| Compound | Space group | System | Functional | Remark | Result |
|---|---|---|---|---|---|
| conversion of adsorbed CH3OH to adsorbed CH2OH plus adsorbed hydrogen on Rh(211) covered beforehand by 1.7 hfac per nm² | - | 1.78 nm² cell, hfac: hexafluoroacetylacetonate | rev-vdW-DF2 | this method missed its lab check on clean surfaces' barriers; the layer has a lower arrangement that the search missed; the layer rearranges into a higher form than its reference, and a lower one may exist; the search may have missed a lower arrangement of the layer; the clean surface's cell may differ in width | TS energy shift, covered minus clean surface, gas-referenced -0.29 eV |
| amorphous InGaZnO4 surface model (OH coverage = 6.9 nm⁻²) | - | band of the O-H stretch of weakly hydrogen-bonded OH bonded to Ga (one mode per cell) at the reacting site before the step O-H* + Si2Cl6 → O-Si(SiCl3)Cl2* + HCl (SiCl3 = trichlorosilyl), in-plane cell area of 1.2 nm² | rev-vdW-DF2 | such values missed their lab check in r2SCAN+rVV10; one small patch, and a learned potential made the glass | band position (harmonic approximation) 3661 cm⁻¹ |
| amorphous Ga-Zn-O with Ga:Zn = 5:1 | - | O atom (bonded to 3 Ga; 3.82 Å from the defect) at interstitial H (charge -1; as H on metal; nearest metals Zn at 1.6 Å, Ga at 1.7 Å, Ga at 3.0 Å, Ga at 3.1 Å and Ga at 3.6 Å) | r2SCAN | such values missed their lab check; a learned potential made the glass; usually not the lowest form at this charge | oxygen-17 quadrupolar coupling C_Q 5.68 MHz; electric field gradient asymmetry parameter 0.28 |
| wurtzite AlN | P63mc | Y on Al's site next to Zn on Al's site, charge 0, spin 1/2, about Cs symmetry, nucleus: N with 4 Al at 1.85 to 1.91 Å, 2.85 Å from the atom with the most spin, mean of 2 alike | r2SCAN on HSE06 geometries | in a test radical the isotropic part was over 25% off the all-electron value | isotropic hyperfine parameter A_iso of ¹⁴N 1.10 MHz; dipolar hyperfine coupling T of ¹⁴N (A∥ = A_iso + 2T) 1.45 MHz |
| TaN (tantalum mononitride) | P-6m2 | beryllium dopant on a tantalum site | r2SCAN | - | q_Bader(Be) 1.64 e; local magnetic moment on Be 0.02 μB; nearest Be–N separation 1.84 Å; nearest Be–Ta separation 2.32 Å |
| fluorinated monoclinic ZrO2(001), with 7.5 bridging F per nm² | - | etch step *ZrF2 + *O + HF(g) + HF(g) → *ZrF2-F + *O-H + HF(g) (HF splitting its H-F bond over ZrF2 and O, with a second HF as the proton's relay), simulation cell of 1.07 nm² | HSE06-D3(BJ)//r2SCAN+rVV10 | not checked against measurements; no saddle was found; the barrier from the intact adsorbed state is unknown | effective barrier (largest energy rise from an earlier to a later state along the pathway, including desorption) 0.57 eV |
| ZrH2F2 + H2 → ZrH3F + HF (gas-phase protonolysis) | - | - | collision-limit rate theory on ωB97M-V//ωB97X-D3(BJ) | this method missed its lab check on rates; no saddle was found, and the real rate may be far lower | log10 of an upper limit on the reaction probability per collision at 100 °C in the high-pressure limit -31.7; log10 of an upper limit on the reaction probability per collision at 200 °C in the high-pressure limit -25.0; log10 of an upper limit on the reaction probability per collision at 300 °C in the high-pressure limit -20.6; log10 of an upper limit on the reaction probability per collision at 400 °C in the high-pressure limit -17.5 |
| magnesium aluminum oxide spinel | - | platinum dopant on a magnesium site | r2SCAN with HSE06 band edges | spin-orbit coupling matters here, and is left out; less sure for a partly filled d or f shell; the host's gap may be too narrow | charge-state transition level (-/2-) referenced to the VBM 4.94 eV; charge-state transition level (-/2-) under the CBM 2.24 eV |
| solid Mg(C12H27N2Si)2 (C12H27N2Si has SMILES CC(C)(C)[N-][Si](C)(C)CN1CCCCC1) | - | molecular crystal, space group P21/c, 4 formula units per primitive cell | rev-vdW-DF2 | - | density ρ 1.129 g/cm^3; lattice repeat distance along the unique axis 17.626 Å |
| gas-phase ligand exchange (hfac)Ir(CO)2 + HI → IrI(CO)2 + hfacH | - | Hhfac: hexafluoroacetylacetone (enol), hfac: hexafluoroacetylacetonate | ωB97X-D3(BJ) | - | new Ir–I bond length in the first product 2.52 Å; Mayer bond order of the new Ir-I bond in the first product 1.04; Ir Hirshfeld charge (first product) 0.05 e; length of the new hydrogen–oxygen bond in the second reaction product 0.99 Å; Mayer bond order between the newly bonded H and O atoms in the second product 0.88 |
| bare TiN(100) facet | - | reaction H2O → OH* + H* (dissociative adsorption), A = 1.16 nm² per surface cell | rev-vdW-DF2//r2SCAN+rVV10 | not checked against measurements | energy change from the separated reactants to the product, at the best site located -0.79 eV |
| hydroxylated monoclinic HfO2(-111) with terminal and bridging OH densities of 2.3 and 2.3 nm⁻² respectively | - | band of the Hf-O stretch of OH bonded to two Hf (mixed with the antisymmetric Hf-O stretch of O bonded to four Hf; antisymmetric Hf-O stretch of O bonded to C and two Hf; one mode per cell) at the reacting site after the step O-H* + Hf(OMe)4 → O-Hf(OMe)3* + MeOH, in-plane cell area of 1.3 nm² | PBEsol | the product may have lower forms | average length of the stretching bonds 2.097 Å |
| H in place of one Co atom 1.9 Å below the Co/Si-terminated CoSi2(110) surface | - | H sits at the side of the vacancy, whose formation is included | BEEF-vdW on rescaled rev-vdW-DF2 geometries | the same calculation in rev-vdW-DF2 missed its lab check on pure metals | replacement energy of Co by H, with ½ H2(g) as the H source and ferromagnetic solid Co as the Co reservoir 2.45 eV; segregation energy relative to the equivalent site 3.8 Å below the surface (negative if this site is favored) -0.06 eV |
| amorphous HfO2 on amorphous InGaZn4O7 | - | O atom (bonded to 3 Hf at 2.05 to 2.43 Å; 4.3 Å into the amorphous HfO2 from the interface) in a stack | HSE06 ΔSCF | atoms' shifts narrowly missed their lab check; one small model of the interface | ΔBE(O 1s) vs. the amorphous HfO2 interior mean -0.36 eV |
| beta-silicon carbide | - | boron dopant on a carbon site next to a phosphorus dopant on a silicon site, 3C polytype, charge +1, spin 1/2, about Cs symmetry, nucleus: C with 4 Si at 1.88 to 1.91 Å, 3.07 Å from the atom with the most spin, mean of 2 alike | HSE06 | probably depends on the cell's size | ¹³C isotropic hyperfine parameter a_iso 16.8 MHz; b(¹³C) (where A∥ = a + 2b) 9.27 MHz; atomic spin population (Voronoi partitioning) 0.086 electrons; Ns↑ − Ns↓ in the atom's PAW sphere 0.004 electrons; atomic p spin population ρp (PAW sphere) 0.051 electrons |
| amorphous Ga-Zn-O with Ga:Zn = 2:1 | - | O atom (of a hydroxyl; neighbours Ga at 1.90 Å (which has 4 O), Zn at 2.11 Å (5 O), Zn at 2.14 Å (5 O); H at 1.000 Å; 1.0 Å from the defect) at interstitial H (charge +1; as a hydroxyl; nearest metals Ga at 2.3 Å, Zn at 2.4 Å, Ga at 2.5 Å, Ga at 2.5 Å and Zn at 2.6 Å), broadening = 1 eV, energy calibrated to expt. ZnO peak | r2SCAN with a full core hole | such values missed their lab check; a learned potential made the glass | O K-edge absorption threshold (taken at a cross-section of 0.25 Mb) 533.84 eV; centre of gravity of the oxygen K-edge X-ray absorption spectrum over 528–548 eV 539.73 eV; O K-edge XANES peak energy (peak 1 of 2) 537.7 eV; hν at the 2nd of 2 O K-edge absorption maxima 540.0 eV |
| OH-terminated α-cristobalite SiO2(101) with 4.9 single Si-OH groups per nm² | - | band of the O-H stretch of hydrogen-bonded OH bonded to Si (one mode per cell) at the reacting site before the step Y-O-H* + HfCl4 → Y-O-HfCl3* + HCl (earlier: YCp3 binds at O-H and loses Cp as CpH, then H2O replaces the grafted group's Cp with OH, releasing CpH (twice)), in-plane cell area of 1.6 nm² | rev-vdW-DF2 | not checked against measurements; one OH had gained or lost an atom beforehand, which the equation doesn't show | absolute IR intensity A per cell (E-field perpendicular to the surface) 160 km/mol |
| α-AlF3(01-12) at its sixfold site | - | reaction Al* + 3 F* + 3 Ga(NMe2)3(g) → Al vacancy + Al(NMe2)3(g) + 3 GaF(NMe2)2(g) at a top Al atom (originally bonded to 6 F), 1.92 nm² cell | RPBE//r2SCAN+rVV10 | r2SCAN+rVV10 missed its lab check on which materials etch | overall reaction energy per atom removed 3.98 eV |
| seventh transition state in the aqueous cleavage of the Si-N bond of Si(NH2)2(OH)-NHSiH3 (a cluster model of silicon nitride) by HF | - | 2 further explicit waters, etchant at 1 mol/L, associative path; at this point: Si-N breaks | ωB97M-V/SMD//B3LYP-D4 | - | Si(central)–N(leaving) Wiberg index 0.16; IAO net charge q(Si) of the central atom 1.83 e; intrinsic atomic orbital (IAO) charge of the departing nitrogen -0.98 e |
| Gd-doped polar orthorhombic HfO2 (Pca2₁) with Gd on 6.25% of cation sites and charge-compensating vacancies on 1.56% of O sites | - | (111) epitaxial film, biaxial strain of 0%, alloy modelled by one Hf30Gd2O63 SQS, spatially uniform switching where the spacer layers turn polar and the polar layers turn into spacers | r2SCAN | the same calculation in r2SCAN+rVV10 missed its lab check; real films switch at far lower fields | theoretical intrinsic coercivity from the steepest slope of the polarization-reversal path, forward 14.3 MV/cm; intrinsic coercive field for backward switching, from the steepest slope of the energy path 10.5 MV/cm |
| first transition state in the aqueous cleavage of the Si-C bond of SiF3-CH2CH2SiH3 (a cluster model of SiC or SiCO) by HF | - | 3 further explicit waters, etchant at 1 mol/L, associative path; at this point: Si-F forms and 2 H transfers | B3LYP-D4/C-PCM | - | length of the Si–C bond to the leaving group 1.847 Å; unsigned wavenumber of the imaginary mode 178 cm⁻¹; incipient Si–F bond length 2.296 Å; bond angle between the attacking and departing groups 83 deg |
| Si(100)-(2×1), with one H on each dimer atom | - | reaction Si-H* + Ge(NMe2)4 → Si-Ge(NMe2)3* + HNMe2 (ligand exchange on a hydrogen-ended surface), 1.18 nm² cell | HSE06-D3(BJ)//r2SCAN+rVV10 | not checked against measurements | energy barrier relative to the adsorbed reactants 0.86 eV; ΔE‡ relative to separated reactants 0.10 eV; Ea,rev (from adsorbed products) 1.41 eV; effective barrier with desorption included (largest climb from any state to a later one along the reaction path) 0.86 eV |
| GaN (gallium(III) nitride) | - | zinc dopant on a gallium site next to a nitrogen-site vacancy, charge state 0 | r2SCAN | such values missed their lab check | N 1s ΔBE (initial state, defective minus perfect crystal, 3-atom average at 2.5 Å from the defect center) -0.30 eV; N 1s ΔBE (initial state, defective minus perfect crystal, 5-atom average at 3.3 Å from the defect center) 0.14 eV; N 1s binding energy shift relative to defect-free bulk in the initial-state approximation (single atom 4.1 Å from the defect centre) -0.04 eV |
| gaseous Co(Me-amd)2 | - | Me-amd: N,N'-dimethylacetamidinate | PBE0-D3(BJ)//ωB97X-D3(BJ) | - | doublet energy relative to the quartet state 30.6 kJ mol⁻¹ |